Calculations on Cd2InSbO6 (R3) (+2.25% uniaxial strain along [0001], other dimensions held) with HSE yield a calculated minimum direct band gap of 2.225 eV, an orientationally averaged effective hole mass (harmonic average) of 2.222 m_0, a strain energy per atom of 3.627 meV/atom and a uniaxial normal stress (compression negative) of 4.436 GPa. Calculations on Pt4Fe2MoCu (P4/mmm) with TM yield a DOS within ~0.2 eV of EF of 0.592 states/eV per atom, a spin polarization P close to the Fermi level of -14.14 % and a largest single-site spin moment (m_max) of 2.989 μ_B. Calculations on ordered In0.6Al0.4P0.4Sb0.6 (R3m) (+1.2% uniaxial strain along [1-100]) with r²SCAN yield a ⟨ε⊥⟩ of -0.300 %. Calculations on Cs2CuIrBr6 (Fm-3m) with GGA-PBEsol yield a calculated electronic band gap of 0.00 eV. With TASK, we obtain for AlFeNaH6 (P312) an electron effective mass m* of 1.13 m_0. With GGA-PBEsol, we obtain for Co3P (I-4) (on the lattice of Mn3P) a calculated electronic band gap of 0.00 eV. With HSE, we obtain for NbLi3S2Se2 (Cc) (Cc order with 53% unlike pairs) (remark: doubtful: a label or description may not fit the structure that was computed) an energy relative to the ordered Cmm2 structure of 0.930 meV/atom. Calculations on SnInCu (I-4m2) with r²SCAN yield a calculated electronic band gap of 0.00 eV. With HSE, we obtain for Rb2TeCl4Br2 (I4/mmm) (-1.6% uniaxial strain along [110]) a cell volume per atom of 33.3 Å³/atom. Calculations on CaB2Se4 (I4/m) with GGA-PBEsol yield an electron effective mass m* of 0.87 m_0. With MS-B86bl, we obtain for Heusler Fe2MnSi (-1.5% biaxial strain in the (001) plane) a net spin moment of 0.75 Bohr magnetons per atom. Measurements on unstrained Fe2MnSi (L2_1, Fm-3m) find a saturation moment per atom of 0.44 μB. With r2SCAN+rVV10, we obtain for MnCa2I6 (P-31m) (at 1 GPa) a net spin moment of 0.56 Bohr magnetons per atom.